Within WC, BiIn2Cu (R3m) (at 3 gigapascals) is found to have a V/N of 23 A^3/atom.
Within optPBE-vdW, Ta2Rh2GaAl (P-6m2) is found to have a V/N of 16 A^3/atom.
TlAgNa2F6 (R3) ((11-20)-plane biaxial strain: -2%) was studied in r²SCAN, where its V/N equals 15 A^3/atom.
Within PBEsol, ordered Mg0.5Cd0.5Se (Amm2) ((100)-plane biaxial strain: +1%) is found to have a V/N of 29 A^3/atom.
HfZr2Pd4As4 (Pm) (+0.75% uniaxial strain along [001]) was studied in r²SCAN, where its V/N equals 18 A^3/atom.
Within SCAN, MoTa2O8 (Cmm2) is found to have a V/N of 14 A^3/atom.
Within TM, Al3N2As (I-4m2) ((001)-plane biaxial strain: +0.75%) is found to have a V/N of 14 A^3/atom.
InTi4N2S (P-6m2) ((11-20)-plane biaxial strain: -2.4%) was studied in HSE06, where its V/N equals 13 A^3/atom.